## Ca2PtAs2 (C2/m)
r2SCAN results
interband ε2 (3 eV): 11
interband ε2 (5 eV): 7.1

## orthorhombic Pt2CuGe (Fmmm, orthorhombic)
r2SCAN results
interband ε2 (3 eV): 15
interband ε2 (5 eV): 8.6